Calculations on Co2ZnAl in P4/mmm with r2SCAN meta-GGA yield a permittivity at 633 nm (ε1) of 0.04 and a permittivity at 633 nm (ε2) of 21.

Calculations on Y3RhPd in P-1 with r2SCAN meta-GGA yield a mean Bader basin volume (Y) of 18.9 Å³, a mean Bader basin volume (Rh) of 33.2 Å³ and a mean Bader basin volume (Pd) of 30.4 Å³.